Within rev-vdW-DF2, the reaction Mo(PhEt)2* → Mo(PhEt)* + PhEt* on Mo(321) precovered with 0.6 PhEt per nm² (1.67 nm² cell, PhEt: ethylbenzene) (remark: this method missed its lab check on clean surfaces' barriers) is found to have an energy of the transition state less that on the clean surface, both relative to the gas of 0.28 eV.
Within optB88-vdW//rev-vdW-DF2, the reaction H2* → 2 H* on Rh(211) precovered with 2.2 hfac per nm² (1.78 nm² cell, hfac: hexafluoroacetylacetonate) (remark: the same calculation in rev-vdW-DF2 missed its lab check on clean surfaces' barriers; the search may have missed a lower arrangement of the layer; the clean surface's cell may differ in width) is found to have an energy of the transition state less that on the clean surface, both relative to the gas of 0.31 eV.
AlI* dissociation to Al* + I* on P-precovered (5.5 nm⁻²) Al/Co-terminated CoAl(110) (simulation cell of 0.91 nm² in the surface plane) was studied in r2SCAN+rVV10//rev-vdW-DF2 (remark: the same calculation in rev-vdW-DF2 missed its lab check on clean surfaces' barriers; the slab's lower magnetic state isn't used; the clean surface's value is doubtful), where its energy of the transition state less that on the clean surface, both relative to the gas equals 0.85 eV.
the reaction Co(CH2CHCH2)(CO)3* → Co(CH2CHCH2)(CO)2* + CO* on Co/Si-terminated CoSi(100) precovered with 5.1 I per nm² (1.56 nm² cell) was studied in RPBE//rev-vdW-DF2 (remark: it binds differently on the clean surface; the clean surface's value is doubtful), where its energy of the transition state less that on the clean surface, both relative to the gas equals 3.91 eV.